{"formula": "alpha-AlF3", "sg": "R-3c", "case": "S on F's site", "xc": "HSE06", "remark": "this charge state isn't settled", "nearest-neighbour S–F distance, charge state +5 [Å]": 1.50, "displacement of S from the lattice site in charge state +5 [Å]": 0.90, "nearest-neighbour S–F distance, charge state +4 [Å]": 1.53, "displacement of S from the lattice site in charge state +4 [Å]": 1.45, "nearest-neighbour S–F distance, charge state +1 [Å]": 1.74, "displacement of S from the lattice site in charge state +1 [Å]": 0.90}